Computed values

Formula  System  Theory  Remark  Core-level Ir 4f binding-energy shift (relative to Ir on Ge's site at charge -1) [eV]  Final-state (screening) part of the Ir 4f shift (relative to Ir on Ge's site at charge -1) [eV]
diamond-cubic Ge  Ir_Ge center, at the measured lattice, charge +1, atom: Ir with 4 Ge at 2.38 Å, part of the defect  r²SCAN ΔSCF  such values missed their lab check, which had only other elements; the reference defect: the ground state's spin is unsure; one k-point can split like atoms by about 0.3 eV; the frozen core may make Ir's shifts too large; less sure, as charge may have moved towards the hole  0.73  -0.06